A surface Zn atom (bonded to 4 O; 1.3 Å below the adsorbate-free surface's top heavy atom) beside intact adsorbed trisilylamine on ZnO(0001) (wurtzite, hydroxylated, 5.6 bridging OH/nm²) (adsorbed at an areal density of 0.92/nm²) was studied in r²SCAN ΔSCF on r²SCAN+rVV10 geometries (remark: its lab check passed, but had no case like this; the slab has an unscreened polarization field; at best metastable, as a reacted form is lower; a bond of the surface opens), where its final-state (screening) part of the Zn 2p3/2 shift (relative to the substrate's own line) equals 0.19 eV.

Within r²SCAN+rVV10, polar orthorhombic (Pca21) Hf0.5Zr0.5O2 with Mg on 3.12% of the cation sites and compensating vacancies on 1.56% of the O sites (clamped to the polar phase's (001) plane at +1% biaxial strain, in its own lowest orientation, one quasi-random Zr16Hf15MgO63 cell) (remark: not checked against measurements) is found to have a shortest edge of the pseudocubic cell of 5.015 Å, a middle edge of the pseudocubic cell of 5.088 Å and a longest edge of the pseudocubic cell of 5.294 Å.